Crystal	Case	Method	Remark	Log10 of the uptake rate on oxidised Cu over that on SiOCH (250 °C)	Log10 of the uptake rate on oxidised Cu over that on SiOCH (350 °C)
natively oxidized Cu (modeled by Cu₂O(100), 5.6 μ-OH/nm²) vs SiOCH (modeled by methylated a-SiO₂, 2.8 Si-CH₃/nm², 1.4 OH/nm²)	initial uptake of bis(ethylcyclopentadienyl)ruthenium after the inhibitor (dimethylamino)trimethylsilane (100 Pa; a layer with a one-molecule gap in each cell wherever it stays, which leaves SiOCH with none), P_prec = 10 Pa	transition-state theory on r2SCAN+rVV10 (no better than guessing on published processes)	this method missed its lab check on sticking probabilities; first steps on ideal surfaces, not a film's selectivity; one patch of a glass that a learned potential made; the slab may have a lower form; this approach missed its lab check on selectivity; uptake on SiOCH may be too high; uptake on oxidised Cu is rough	5.2	3.5